Crystal  Symmetry  Functional  Calculated bandgap [eV]
CaPbTe2  P4/mmm, No. 123  GW (G0W0@PBEsol)  1.40